DFT results

Q: What does r2SCAN molecular dynamics give for the recoil ejection of Al from the surface of clean Al(111) surface after addition of 29.0 F/nm² (kick along the outward normal to the Al atom, which has 6 Al-F and 3 Al-Al bonds to the surface and lies 0.98 Å below the highest atom, 0.83 nm² cell at 0 K, one trajectory after a recoil of 22.91 eV)?
A: The kinetic energy of the Al along the normal (at 35.24 fs) is 7.81 eV, the kinetic energy of the Al along the normal (at 41.44 fs) is 6.72 eV, the kinetic energy of the Al along the normal (at 49.55 fs) is 5.55 eV, the kinetic energy of the Al along the normal (at 56.92 fs) is 4.76 eV and the kinetic energy of the Al along the normal (at 66.52 fs) is 4.02 eV.

Q: What does r2SCAN molecular dynamics give for the recoil ejection of Al from the surface of amorphous Al$_2$O$_3$ bearing OH, in a rearranged configuration (1.11 nm² slab at 0 K, Al launched at 20.33 eV along the outward normal from 3.04 Å below the top atom, 4 bonds to substrate O, single run) (remark: a learned potential made the glass)?
A: The kinetic energy of the Al along the normal (at 42.95 fs) is 3.83 eV, the kinetic energy of the Al along the normal (at 53.45 fs) is 2.85 eV, the kinetic energy of the Al along the normal (at 64.81 fs) is 2.21 eV and the kinetic energy of the Al along the normal (at 78.26 fs) is 1.84 eV.